With HSE06, we obtain for an O interstitial in ferroelectric orthorhombic hafnium oxide (charge -1, spin 1/2, about C1 symmetry, nucleus: Hf with 8 O at 2.05 to 2.32 Å, 4.31 Å from the atom with the most spin) (remark: this charge is never the stable one; the electron may be partly the host's own; the isotropic part lacks core polarization) a hafnium-177 hyperfine interaction tensor eigenvalue closest to zero of 5.89 MHz, an intermediate-magnitude principal value of the ¹⁷⁷Hf hyperfine tensor of 5.99 MHz and a ¹⁷⁷Hf principal hyperfine coupling constant (largest in magnitude) of 17.8 MHz.